Computed values

Crystal & Space group & Case & observed & Theory & Remark & Surface energy γ [J/m²] \\
\hline
Zn5S2Se2Te & R3m & (11-20) surface, 4.0 Å film & - & MACE-MPA-0 (machine-learned potential) & - & 0.19 \\
petříčekite (CuSe$_2$) & - & (100)-oriented surface, 12.4 Å film & - & optB88-vdW & doubtful: it includes the strain energy of another functional's geometry & 0.56 \\
cubic LiI & #225 & (110)-oriented surface, 10.5 Å film & - & PET-MAD-S 1.6+D3(BJ) (machine-learned potential) & - & 0.34 \\
monoclinic Ge$_2$STe & #8 & (010)-oriented surface, 8.1 Å film & - & revPBE & doubtful: it includes the strain energy of another functional's geometry & 0.19 \\
wurtzite ZnTe & #186 & (11-20)-oriented surface, 8.7 Å film & ZnTe (F-43m): surface energy = 0.56 J/m² ((110) face, fracture energy, fracture experiments) & PBE+D3 & - & 0.41 \\
rhombohedral GaAlAsBi & #160 & (11-20)-oriented surface, 4.3 Å film & - & PBE & - & 0.30 \\
hexagonal TiNbAlC & #187 & (11-20)-oriented surface, 6.1 Å film & - & PBEsol & - & 2.80 \\
trigonal MnNbP$_2$ & #164 & (10-10)-oriented surface, 11.5 Å film & - & optB86b-vdW & doubtful: it includes the strain energy of another functional's geometry & 1.80 \\
orthorhombic PdNiSi$_2$ & #26 & (010)-oriented surface, 5.8 Å film & - & PBE & doubtful: it includes the strain energy of another functional's geometry & 1.68 \\
tetragonal GaAl$_2$As$_3$ & #119 & (100)-oriented surface, 6.0 Å film & - & PBEsol & - & 0.82 \\
Bi2O2S & I4/mmm & (100) surface, 5.7 Å film & - & MACE-MPA-0 (machine-learned potential) & - & 0.76 \\
TaNbN2 & P-6m2 & (11-20) surface, 8.9 Å film & - & MACE-MPA-0 (machine-learned potential) & - & 2.00 \\
Ta2WMo2 & Fmmm & (010) surface, 9.1 Å film & - & r2SCAN & doubtful: it includes the strain energy of another functional's geometry & 2.84 \\
rhombohedral AgAl$_6$ & #148 & (11-20)-oriented surface, 3.8 Å film & - & PET-MAD-S 1.6 (machine-learned potential) & - & 1.04 \\
neighborite (NaMgF$_3$) & - & (100)-oriented surface, 8.2 Å film & - & PBE & doubtful: it includes the strain energy of another functional's geometry & 0.71 \\
SnSe2 & Fd-3m & (001) surface, 11.1 Å film & - & PBEsol+D3(BJ) & doubtful: it includes the strain energy of another functional's geometry & 0.61 \\
monoclinic LiYO$_2$ & - & (010)-oriented surface, 12.2 Å film & - & PBEsol & - & 1.39 \\
Mn2CoAu & P4/mmm & (110) surface, 6.3 Å film & - & PBEsol & not the ground state & 1.87 \\
orthorhombic NiFe & #51 & (001)-oriented surface, 8.6 Å film & - & EAM (force field) & doubtful & 1.65 \\
orthorhombic SnSiO$_4$ & #65 & (010)-oriented surface, 9.8 Å film & - & r2SCAN & - & 1.52 \\
α-SrSi$_2$ & - & (001)-oriented surface, 9.7 Å film & - & WC & - & 0.99 \\
chalcopyrite MgSiN$_2$ & - & (110)-oriented surface, 9.8 Å film & - & PET-OMAD-S (machine-learned potential) & - & 2.18 \\
marcasite-type NiSb$_2$ & - & (010)-oriented surface, 15.7 Å film & - & PBEsol & - & 0.97 \\
trigonal PtAuSn$_2$ & #164 & (11-20)-oriented surface, 8.6 Å film & - & PBEsol & doubtful: it includes the strain energy of another functional's geometry & 1.00 \\
2H-CuInO$_2$ & #194 & (11-20)-oriented surface, 8.2 Å film & - & SevenNet-0+D3(BJ) (machine-learned potential) & - & 1.01 \\
NbWCr2N2 & P4/nmm & (100) surface, 7.5 Å film & - & SevenNet-l3i5 (machine-learned potential) & - & 2.52 \\
fluorite-type CoSi$_2$ & - & (111)-oriented surface, 12.3 Å film & - & SevenNet-0 (machine-learned potential) & - & 0.86 \\
orthorhombic PdSeS & #29 & (010)-oriented surface, 11.7 Å film & - & rev-vdW-DF2 & doubtful: it includes the strain energy of another functional's geometry & 0.75 \\
orthorhombic ZrSi$_2$ & #63 & (110)-oriented surface, 3.6 Å film & - & PET-OMat-S (machine-learned potential) & - & 1.73 \\
bcc K & - & (001)-oriented surface, 5.2 Å film & K (Im-3m): mean surface energy = 0.12 J/m² & WC & doubtful: it includes the strain energy of another functional's geometry & 0.13 \\
TiS & P-6m2 & (11-20) surface, 9.8 Å film & - & PBE & - & 1.65 \\
Co3Pd & Imm2 & (100) surface, 5.1 Å film & - & MEAM (force field) & - & 2.16 \\